Calculated properties

methylated amorphous SiO<sub>2</sub> with 2.8 × 10¹⁴ Si-CH<sub>3</sub>/cm² and 1.4 × 10¹⁴ OH/cm² (SiOCH model), reaction AlH3(NMe3) → AlH3* + NMe3 (AlH3(NMe3) = trihydrido(trimethylamine)aluminium), cell footprint 1.45 nm²
functional: ωB97M-V//r2SCAN+rVV10
remark: not checked against measurements; one patch of a glass that a learned potential made; the slab may have a lower form
reaction energy (from the separated reactants to the adsorbed products): -0.07 eV
reaction energy (from the separated reactants to the separated products): 0.44 eV
desorption energy of the gaseous product: 0.51 eV

bare bixbyite In2O3(111), C atom (in C2H3O2; bonded to 2 O and C) of reacted acetic acid (split into C2H3O2 (on In) and H (on O)), coverage 0.56 per nm²
functional: r2SCAN on r2SCAN+rVV10 geometries
remark: other products may be lower
Bader charge of C (ground state): 1.64 e

splitting of [BF(OH)<sub>2</sub>-OH]⁻ at its B-O bond by HF with water as the solvent, 3 additional explicit waters, etchant concentration 1 mol/L, direct mechanism with no adduct formation, alternative to the lowest-energy path located
functional: r2SCAN-D4/SMD//B3LYP-D4
remark: this method missed its lab check
Gibbs energy barrier at 25 °C (largest rise from the reactants or any minimum reached first): 64.2 kJ/mol

reaction Al(CH3)* → Al* + CH3* on Al-terminated RuAl(100)
functional: harmonic transition-state theory on optB88-vdW//rev-vdW-DF2
remark: the same calculation in rev-vdW-DF2 missed its lab check on barriers
log10 of the forward rate constant in s⁻¹ (200 °C): 11.5
log10 of the forward rate constant in s⁻¹ (300 °C): 11.7
log10 of the forward rate constant in s⁻¹ (400 °C): 11.8
log10 of the backward rate constant in s⁻¹ (300 °C, per site at unit coverages): 8.8

gas-phase dissociative ionization e⁻ + Ga(allyl)Me → GaMe + allyl⁺ + 2 e⁻
functional: CCSD(T)//ωB97X-D3(BJ)
remark: not checked against measurements
thermochemical threshold energy at 0 K: 8.88 eV

gas-phase ion-pair formation e⁻ + BMe(NH3) → B(NH3)⁺ + CH3⁻ + e⁻
functional: B2GP-PLYP-D3(BJ)//ωB97X-D3(BJ)
remark: not checked against measurements
thermochemical threshold energy at 0 K: 9.61 eV

reaction Zn(C2H5)(dmap)* → Zn(C2H5)* + dmap* on Cu(111), dmap: 1-dimethylamino-2-propoxide
functional: harmonic transition-state theory on optB88-vdW//rev-vdW-DF2
remark: the same calculation in rev-vdW-DF2 missed its lab check on barriers; DFT didn't follow the whole path
log10 of the forward rate constant in s⁻¹ (200 °C): 9.5
log10 of the forward rate constant in s⁻¹ (300 °C): 10.1
log10 of the forward rate constant in s⁻¹ (400 °C): 10.4
log10 of the backward rate constant in s⁻¹ (300 °C, per site at unit coverages): 8.6
log10 of the reaction probability per collision from the gas (300 °C): 0.0

Mo in Im-3m, cubic, freestanding nanowire (growth direction [111], diameter 0.94 nm), periodic cell containing 12 atoms
functional: PBEsol on rescaled r2SCAN geometries
remark: not checked against measurements
excess energy over the bulk crystal (0 K): 1.400 eV/atom
excess energy per nominal surface area (0 K): 3.40 J/m²

CoSi<sub>2</sub> in Fm-3m, cubic, Na replacing Si (NaSi), chemical potentials bounded by the elemental phases or spontaneous vacancy formation, competing compounds not considered
functional: PBEsol on r2SCAN geometries
remark: not checked against measurements
solution energy (Co-rich, Na from bulk Na): 2.81 eV
solution energy (Si-rich, Na from bulk Na): 3.68 eV

near-interfacial V_O in an amorphous Al<sub>2</sub>O<sub>3</sub>/InGaZnO<sub>4</sub> bilayer, both layers amorphous, 2.4 Å into the amorphous InGaZnO4 from interface 1, total charge 0, reaction: the O vacancy + H2 → 2 H on its cations
functional: r2SCAN + harmonic transition-state theory
remark: one path at one site in one model; the H2 is bound to the site; may include a change elsewhere in the stack; only H's modes are counted, with one too many at the saddle; no tunnelling; not checked against measurements
kinetic isotope effect on the reverse rate, hydrogen over deuterium (at 125 °C): 0.7
kinetic isotope effect on the reverse rate, hydrogen over deuterium (at 400 °C): 0.8

gaseous RuH2(CO)2⁻, doublet, anion of: dicarbonyldihydridoruthenium
functional: ωB97X-D3(BJ)
zero-point energy: 0.785 eV
lowest harmonic wavenumber: 76 cm-1
highest harmonic wavenumber: 2042 cm-1

MoSi<sub>2</sub> in I4/mmm, tetragonal, C11b-type, sheared along [100] on the (011) plane, remaining stresses relaxed to zero
functional: r2SCAN meta-GGA
remark: past the first instability in r2SCAN
lowest phonon frequency (over a small supercell's wavevectors without the translations, negative if imaginary, at 17.5% shear strain): -1.70 THz